Calculations on the ligand transfer F* + Sn(acac)2 → acac* + SnF(acac), which hands acac to a top La atom (originally bonded to 9 F) on LaF3(0001) (1.33 nm² cell) with r2SCAN+rVV10 (remark: the saddle covers only a later part of the step) yield an oxygen-lanthanum distance in the transition-state geometry, for the bond that forms of 2.49 Å, a tin-fluorine distance in the transition-state geometry, for the bond that forms of 2.10 Å, a Sn-O distance at the transition state, a bond that the reaction breaks, shorter of two of 3.14 Å, a r‡(Sn-O), longer of two cleaved bonds of 4.91 Å, a F-La distance at the transition state, a bond that the reaction breaks, shorter of two of 2.56 Å and a r‡(F-La), longer of two cleaved bonds of 2.61 Å.